{"compound": "monoclinic Tl2W3O12", "space_group": "C2/c", "method": "r²SCAN+U", "formation energy per atom [eV/atom]": -1.75}
{"compound": "ScZr2Co4Ge2Si2", "space_group": "Immm", "method": "DFT-r2SCAN", "formation energy per atom [eV/atom]": -0.71}
{"compound": "hexagonal TiRe3N6", "space_group": "P63/mcm", "method": "DFT-r2SCAN", "formation energy per atom [eV/atom]": -0.46}
{"compound": "monoclinic Tl3PmCl6", "space_group": "P21/c", "method": "r²SCAN+rVV10", "formation energy per atom [eV/atom]": -1.80}